transition-state theory on optB88-vdW//r2SCAN+rVV10 gives the reaction Hf(NEtMe)4 → C12H31HfN4* + H* (by C-H scission; Hf(NEtMe)4 = tetrakis(ethylmethylamido)hafnium) at a full inhibitor layer of acetic acid (bound by AcOH → C2H3O2* + ½ H2; 6.7 per nm²) on clean Cu(111) (in-plane cell area 1.48 nm², pressure of the gas 10 Pa) (remark: not checked against measurements; a product has no bond to the surface, and might desorb; assumes that the H is carried off; the inhibitors move aside, over an unknown barrier; with estimated vibrations) a log10(r_net / s⁻¹) per site at 150 °C, competing reactions neglected of -24.7, a log10(r_net / s⁻¹) per site at 250 °C, competing reactions neglected of -20.8 and a log10(r_net / s⁻¹) per site at 350 °C, competing reactions neglected of -18.1.
transition-state theory on rev-vdW-DF2//r2SCAN+rVV10 (no better than guessing on published processes) predicts that the initial uptake of tetrakis(ethylmethylamido)hafnium after the inhibitor butanal (100 Pa; a layer with a one-molecule gap in each cell wherever it stays) on bare W(110) against amorphous Si3N4 having 4.3 NH2 and 4.3 NH sites per nm² (P_prec = 10 Pa) (remark: this method missed its lab check on sticking probabilities; first steps on ideal surfaces, not a film's selectivity; one patch of a glass that a learned potential made; the slab has a lower form; this approach missed its lab check on selectivity; uptake on W(110) may be too high) has a log10[uptake rate on W(110) / uptake rate on Si3N4] at 150 °C of -6.5, a log10[uptake rate on W(110) / uptake rate on Si3N4] at 250 °C of -5.7 and a log10[uptake rate on W(110) / uptake rate on Si3N4] at 350 °C of -5.2.
transition-state theory on rev-vdW-DF2//r2SCAN+rVV10 gives the reaction [C3H7O]* + Mo(CO)6 → [C3H7O]Mo(CO)5* + CO at a full inhibitor layer of isopropanol (bound by iPrOH → C3H7O* + ½ H2; 4.0 per nm²) on clean W(110) (in-plane cell area 1.48 nm², pressure of the gas 10 Pa) (remark: not checked against measurements; from a constrained structure, not a true saddle; the top may be a constrained point on the way into the layer; with estimated vibrations) a log10(k/s⁻¹) from the adsorbed state at 250 °C of -8.3.
r2SCAN+rVV10 gives a lone Mo adatom on the Ag-alloyed Co(0001) surface, with Ag in 25% of top-layer sites (remark: this method missed its lab check on metal adatoms; functionals disagree on its spin; the added element's arrangement is assumed) an E_ads (vs. isolated atom, negative = bound) of -3.632 eV.
r2SCAN-D4//ωB97X-D3(BJ) predicts that the gas-phase dissociative electron attachment e⁻ + Ge(NCO)4 → Ge(NCO)3⁻ + NCO (remark: not checked against measurements) has a thermodynamic energy threshold E_thr at 0 K of 0.08 eV.
LAK predicts that vacant O site in a stack of non-crystalline HfO2 between TiN(111) contacts with 5.2×10¹⁴ more O atoms per cm² (within the amorphous HfO2 layer, d = 3.6 Å from the electrode's outermost plane, interface 1, 4 Hf neighbours, 8.6×10¹³ cm^-2) (remark: one site in one model; includes a wider rearrangement of the stack; not checked against measurements) has a ΔEf at the gate-electrode Fermi level, O2 molecules as reference of 5.90 eV, an energy cost of moving oxygen from this site to an interstitial site deep in the electrode (negative when favourable) of 7.29 eV, a gettering energy of this site's O at pre-existing N vacancies in the electrode (negative = favorable) of 1.11 eV and an interface segregation energy of O from this site, nearer interface (negative if favourable) of -0.03 eV.
DFT (r2SCAN) predicts that the C_Si–B_Si complex in β-Si3N4 (charge 0, C1 symmetry, local vibrational mode: the 5th highest of 5, in a phonon gap) (remark: may lie within the host's longitudinal optical band) has a KE(defect B)/KE(mode) of 0.26, a fraction of the mode's kinetic energy on one N atom 1.42 Å from the defect C atom of 0.09, a fraction of the mode's kinetic energy on one N atom 1.34 Å from the defect C atom of 0.08, a mode KE fraction on one nearby Si of 0.06, a fraction of the mode's kinetic energy on one N atom 1.56 Å from the defect B atom of 0.03 and a fraction of the mode's kinetic energy on one N atom 1.44 Å from the defect C atom of 0.03.
RPBE ΔSCF on r2SCAN+rVV10 geometries gives a surface Ti atom (bonded to H and 8 Si, and to C and In of the adsorbate; level with the adsorbate-free surface's top heavy atom) beside reacted InMe3 (split into C2H6In (on Si and Ti) and CH3 (on Si)) on bare C54-TiSi2(001) (coverage 0.64 per nm²) (remark: its lab check passed, but had no case like this; the thin slab distorts; the surface is metastable, as it has a lower form; other products may be lower) a Ti 2p3/2 binding energy shift relative to the substrate peak of 0.63 eV.
ωB97M-V/SMD//B3LYP-D4 gives the second transition state in the aqueous cleavage of the Si-O bond of Si(OSiH3)2(CH3)-OSiH3 (a cluster model of a low-k organosilicate) by water (3 further explicit waters, in pure water, associative path; at this point: H transfer) a Si(central)–O(leaving) Wiberg index of 0.51, an IAO partial charge of the central Si of 1.77 e and an IAO-derived partial atomic charge on the O being displaced of -1.01 e.
HSE06 (partly with r2SCAN force constants) + T-matrix and Boltzmann transport gives a Ga_C center in diamond (C) (q = -1, n_def = 1 × 10²⁰ cm⁻³, no scattering by free carriers) (remark: the same calculation in r2SCAN missed its lab check on dopants that give free carriers) an average rate of phonon scattering by defects at 4 THz of 1.6 ns⁻¹, an average rate of phonon scattering by defects at 6 THz of 19 ns⁻¹, an average rate of phonon scattering by defects at 8 THz of 510 ns⁻¹, an average rate of phonon scattering by defects at 12 THz of 95 ns⁻¹, an average rate of phonon scattering by defects at 16 THz of 98 ns⁻¹ and an average rate of phonon scattering by defects at 24 THz of 100 ns⁻¹.
hybrid DFT (HSE06) gives a Sc_Hf center in monoclinic HfO2 (#14) (net magnetization 2 μB (q = +1), 1 μB (q = 0)) (remark: the same atoms are lower as another defect; the host also self-traps holes; from an extrapolated curve; such barriers missed their lab check, and real ones can be far lower) a hole capture barrier Eb (classical, CCD, initial charge state q = 0) of 0.16 eV and a Marcus barrier for valence-band hole capture by the 0 charge state of 0.15 eV.
CCSD(T)//ωB97X-D3(BJ) predicts that the gas-phase DEA channel Pb(OH)4 + e⁻ → Pb(OH)3 + OH⁻ (remark: not checked against measurements) has a thermodynamic energy threshold E_thr at 0 K of 0.84 eV.